Calculated properties

We ran r²SCAN on CHfN3Ti3 in R3m and found that its net magnetic moment μ is 0.00 μB per atom.
When Sr4SmAsS4 in I4/m is calculated with r²SCAN+rVV10, the mean atomic volume is 27.1 Å³/atom.